DFT results

[r²SCAN] orthorhombic AgSCN [Pnnm]: crystallographic density D_x = 3.41 g/cm3, ΔE vs. competing phases = 276 meV/atom, cohesive energy = 4.34 eV per atom; vs lab value: AgSCN (C2/c): density 4 g/cm³
[r²SCAN] TiBa3O5 [Amm2]: theoretical direct gap E_g^dir = 2.45 eV
[r²SCAN] InCu2O4 [R-3m]: heat of formation = -1.05 eV per atom
[r2SCAN+rVV10] SnTiCl6(11-20) [R3]: specific surface energy = 0.23 J/m2
[GGA-PBEsol] Pb2Pd3Sb(10-13) [P6_3/mmc]: specific surface energy = 0.72 J/m2
[r²SCAN] Re2Al3Si [P4mm]: crystallographic density D_x = 9.59 g/cm3, ΔE vs. competing phases = 50 meV/atom, cohesive energy = 5.48 eV per atom, D(E_F) = 0.59 per eV per atom
[r²SCAN] MgGe3P2(116) [I-4m2]: specific surface energy = 0.80 J/m2
[r²SCAN] In2PbSnBi2 [P-6m2], (10-10) surface: specific surface energy = 0.35 J/m2
[Boltzmann equation in PET-MAD, on a structure that the potential relaxed and DFT didn't] Ir2TaTiSiAs [P-4m2], temperature: 300: mean LTC at 300 K (phonon Boltzmann equation, machine-learned force field) = 18.05 W m⁻¹ K⁻¹, largest eigenvalue of the κ_l tensor at 300 K (MLIP + BTE) = 20.04 W m⁻¹ K⁻¹, min. principal κ_L (300 K, BTE, MLIP) = 14.08 W m⁻¹ K⁻¹, MLIP-based Boltzmann-transport lattice thermal conductivity anisotropy (highest/lowest direction) at 300 K = 1.42, isotopically pure mean κ_L at 300 K (MLIP, BTE) = 18.23 W m⁻¹ K⁻¹, average phonon broadening relative to mode frequency at 300 K from the BTE with a machine-learning force field = 0.42 %
[r²SCAN] Sn6V6Ho(20-21) [P6/mmm]: specific surface energy = 1.63 J/m2
[r2SCAN+rVV10] BiCs3Te3(100) [C2/c]: specific surface energy = 0.20 J/m2
[r²SCAN] Os5Zr4Sc(310) [C2/m]: workfunction = 3.88 eV